{"formula": "Hf4Se10Sn", "sg": "#12", "case": "neutral vacancy on the Se sublattice (VSe) (site 3 of 5), 30-atom cell", "xc": "rVV10", "electronic DOS in a window of about ±0.4 eV centered on the Fermi energy [states/eV per atom]": 0.154}
{"formula": "CaZn", "sg": "#166", "case": "Ni atom occupying a Zn lattice site (NiZn), 1 in 14", "xc": "DFT-PBEsol", "electronic DOS in a window of about ±0.4 eV centered on the Fermi energy [states/eV per atom]": 0.755}
{"formula": "Fe3Ir12Mo", "sg": "#123", "case": "Ni atom occupying an Ir lattice site (NiIr) (site 4 of 5), 8.33% Ni", "xc": "DFT-r2SCAN", "remark": "not the ground state", "electronic DOS in a window of about ±0.4 eV centered on the Fermi energy [states/eV per atom]": 0.778, "degree of spin polarisation around E_F [%]": 19.28, "M_tot per cell [μB]": 12.05, "largest atomic spin magnetic moment [μB]": 3.252}
{"formula": "CoSi2Zr6", "sg": "#157", "xc": "OFR2", "electronic DOS in a window of about ±0.4 eV centered on the Fermi energy [states/eV per atom]": 1.038}
{"formula": "Np2Se5", "sg": "#137", "xc": "optB88-vdW+SOC", "electronic DOS in a window of about ±0.4 eV centered on the Fermi energy [states/eV per atom]": 1.468, "largest atomic spin magnetic moment [μB]": 2.980, "largest orbital moment magnitude on any atom [μB]": 3.083}
{"formula": "ordered In0.5Al0.5As", "sg": "#38", "case": "Pb atom occupying an In lattice site (PbIn) (8-fold site), 1 in 12", "xc": "DFT-r2SCAN", "electronic DOS in a window of about ±0.4 eV centered on the Fermi energy [states/eV per atom]": 0.284}
{"formula": "Ge2Ni2U", "sg": "#139", "case": "La atom occupying a U lattice site (LaU), 1 in 6", "xc": "DFT-PBEsol", "electronic DOS in a window of about ±0.4 eV centered on the Fermi energy [states/eV per atom]": 1.522, "degree of spin polarisation around E_F [%]": 9.00, "M_tot per cell [μB]": 1.813, "largest atomic spin magnetic moment [μB]": 1.816}
{"formula": "Cr2PdTe4", "sg": "#141", "case": "Mn atom occupying a Cr lattice site (MnCr), 1 in 8", "xc": "DFT-r2SCAN", "electronic DOS in a window of about ±0.4 eV centered on the Fermi energy [states/eV per atom]": 0.473, "degree of spin polarisation around E_F [%]": -3.47, "M_tot per cell [μB]": 22.59, "largest atomic spin magnetic moment [μB]": 3.798}